With DFT-PBEsol, we obtain for gamma-titanium aluminide (at 1.5 GPa) a DOS within ~0.2 eV of EF of 0.900 states/eV per atom and an average Fermi velocity of 3.702 10⁵ m/s. With DFT-PBEsol, we obtain for Cd₃GaN (Pm3̄m) a DOS within ~0.2 eV of EF of 0.619 states/eV per atom.